First-principles data

According to r²SCAN+rVV10, the etch step (*O)Si(OH)3 + H2O(g) + H2O(g) → *OH + H2O(g) + Si(OH)4(g) (H2O breaking the last Si-O back bond, with a second H2O as the proton's relay; once the site has reacted with 1 H2O) on amorphous SiO2 (4.1 OH/nm²) (initial Si site coordination: 4 O at 1.61/1.62/1.63/1.64 Å, A_cell = 1.45 nm²) (remark: one patch of a glass that a learned potential made; one site of one small amorphous model; the surface is metastable, as it has a lower form) has a bond distance of the new O–H bond in the final state of 0.96 angstrom.